DFT results

β-(AlxGa1−x)2O3 (x = 0.125)/β-AlInxGa1−xO3 (x = 0.5) heterojunction, coherently strained to (−201)-oriented β-AlIn0.5Ga0.5O3 by a dielectric-dependent hybrid+SOC (remark: this method failed a lab check: barrier for holes) => hole barrier from the first layer into the second -0.135 eV
KTaxNb1−xO3 (x = 0.25)/SrTiO3 heterojunction, coherently strained to (001)-oriented SrTiO3 by a dielectric-dependent hybrid+SOC => hole barrier from the first layer into the second -0.305 eV, theoretical first layer's gap 3.12 eV, theoretical second layer's gap 3.45 eV
AlxGa1−xN (x = 0.625)/GaN heterojunction, coherently strained to (0001)-oriented GaN by HSE06+SOC (remark: this method failed a lab check: barrier for holes) => hole barrier from the first layer into the second -0.362 eV
PbTiO3/NaTaxSb1−xO3 (x = 0.5) heterojunction, coherently strained to (001)-oriented NaSbO3 by a dielectric-dependent hybrid+SOC => hole barrier from the first layer into the second 2.08 eV, theoretical first layer's gap 2.22 eV, theoretical second layer's gap 5.53 eV
NaNbO3/NaSbO3 heterojunction, coherently strained to (001)-oriented LSAT by a dielectric-dependent hybrid+SOC => hole barrier from the first layer into the second 0.682 eV, theoretical first layer's gap 3.54 eV, theoretical second layer's gap 3.63 eV
PbTiO3/KTa0.5Sb0.5O3 on SrTiO3(001) by a dielectric-dependent hybrid+SOC => hole barrier from the first layer into the second 1.72 eV, theoretical first layer's gap 2.41 eV, theoretical second layer's gap 5.48 eV
K0.5Na0.5Ta0.5Sb0.5O3/PbTiO3 on NdScO3(001) by a dielectric-dependent hybrid+SOC => hole barrier from the first layer into the second -1.56 eV, theoretical first layer's gap 4.92 eV, theoretical second layer's gap 2.33 eV
PbTiO3/CaHfO3 heterojunction, coherently strained to (001)-oriented GdScO3 by a dielectric-dependent hybrid+SOC => hole barrier from the first layer into the second 1.42 eV, theoretical first layer's gap 2.42 eV, theoretical second layer's gap 6.71 eV
GaP0.3125Sb0.6875/Hg0.3125Cd0.6875S on InP(110) by HSE06+SOC => hole barrier from the first layer into the second 1.52 eV, theoretical first layer's gap 0.833 eV, theoretical second layer's gap 1.47 eV
InxAl1−xP (x = 0.625)/ZnxCd1−xSe (x = 0.75) heterojunction, coherently strained to (110)-oriented In0.25Ga0.75As by HSE06+SOC => hole barrier from the first layer into the second 0.288 eV, theoretical first layer's gap 2.17 eV, theoretical second layer's gap 1.99 eV
InxGa1−xN (x = 0.125)/InxGa1−xN (x = 0.25) heterojunction, coherently strained to (10−10)-oriented GaN by HSE06+SOC (remark: this method failed a lab check: barrier for holes) => hole barrier from the first layer into the second -0.0509 eV
GaAs1−xPx (x = 0.3125)/ZnxCd1−xS (x = 0.4375) heterojunction, coherently strained to (110)-oriented Ge by HSE06+SOC => hole barrier from the first layer into the second 1.41 eV, theoretical first layer's gap 1.51 eV, theoretical second layer's gap 2.50 eV
SrxCa1−xHfO3 (x = 0.5)/KNbO3 heterojunction, coherently strained to (001)-oriented Sr0.5Ca0.5HfO3 by a dielectric-dependent hybrid+SOC => hole barrier from the first layer into the second -0.617 eV, theoretical first layer's gap 6.49 eV, theoretical second layer's gap 2.82 eV
In0.3125Ga0.6875As0.3125Sb0.6875/InxAl1−xSb (x = 0.125) heterojunction, coherently strained to (001)-oriented GaSb by HSE06+SOC => hole barrier from the first layer into the second 0.221 eV, theoretical second layer's gap 1.35 eV
AgSbO3/AgNbO3 on SrTiO3(001) by a dielectric-dependent hybrid+SOC => hole barrier from the first layer into the second -0.193 eV, theoretical first layer's gap 0.999 eV, theoretical second layer's gap 2.18 eV
Si1−xGex (x = 0.59375)/Si0.5Ge0.375Sn0.125 heterojunction, coherently strained to (110)-oriented Si0.40625Ge0.59375 by HSE06+SOC => hole barrier from the first layer into the second -0.176 eV, theoretical first layer's gap 0.967 eV